r²SCAN gives S on the Si site at the tetragonal MoSi<sub>2</sub>(110)‖bcc Ta(110) coincidence interface (most strongly compressed Si site, area per solute 1.06 nm², surface cells matched 3:7, θ = 24.7°, ε(Ta) = 1.4% and -3.1%) (remark: not checked against measurements; an idealized interface, with no sites tried inside the Ta) a segregation energy from substitutional solution in the MoSi<sub>2</sub> bulk (negative when the solute is bound) of -0.64 eV. r²SCAN predicts that phosphorus substituted on an Si site at the coincidence interface of tetragonal MoSi<sub>2</sub>(110) with TiN(001) (substitution at the most open Si site, coverage one solute per 1.06 nm², 6 and 12 surface cells matched, relative rotation 1.7°, TiN strained 2.7% and -3.8%) (remark: not checked against measurements; an idealized interface, with no sites tried inside the TiN) has a segregation energy from substitutional solution in the MoSi<sub>2</sub> bulk (negative when the solute is bound) of -0.55 eV. r²SCAN predicts that Al on the Mo site at the (114)[1-10] symmetric tilt grain boundary in C11b MoSi<sub>2</sub> (substituted for Mo where the boundary is most open, one solute atom per 0.81 nm² of grain boundary) (remark: not checked against measurements) has a segregation energy from substitutional solution in the MoSi<sub>2</sub> bulk (negative when the solute is bound) of -1.44 eV. RPBE+D4 gives Cu on the Mo site at the coincidence interface between the (110) face of tetragonal MoSi<sub>2</sub> and two graphene layers (one solute in every 0.71 nm², 4:13 surface cells coincident, 13.9° twist, graphene lattice strained by 2.1% and 1.8%) (remark: not checked against measurements; an idealized interface, with no sites tried inside the graphene) a segregation energy at the most stable site, relative to a substitutional site in bulk MoSi<sub>2</sub> (negative = favorable segregation) of -2.70 eV. r²SCAN predicts that Cl_Mo substitutional defect at the coincidence-site interface of tetragonal-phase MoSi<sub>2</sub>(110) and N-terminated WC-structured TaN(0001) (solute at the most compressed of the Mo sites, 0.71 nm² of interface per solute, matching 4:9 surface unit cells, rotated 0.1°, TaN at 2.8% and 2.5% strain) (remark: not checked against measurements; an idealized interface, with no sites tried inside the TaN) has a segregation energy from substitutional solution in the MoSi<sub>2</sub> bulk (negative when the solute is bound) of -4.29 eV.